DFT results

Formula & Symmetry & System & Functional & Remark & ¹⁴N isotropic hyperfine coupling constant [MHz] & ¹⁴N dipolar HFCC A$_{dip}$ (A∥ = A$_{iso}$ + 2A_dip) [MHz] & ¹⁴N quadrupole coupling constant e²qQ/h [MHz] & Voronoi atomic spin population ρ [electrons] \\
\hline
wurtzite AlN & P6$_{3}$mc, no. 186 & Mg–Ge defect pair (Mg$_{Al}$–Ge$_{Al}$), charge -1, spin 1/2, about C1 symmetry, nucleus: N with 3 Al at 1.87 to 1.89 Å and 1 Ge at 1.99 Å, 1.99 Å from the atom with the most spin & PBEsol on HSE06 geometries & this charge is never the stable one & 72.1 & 5.40 & 1.53 & 0.131 \\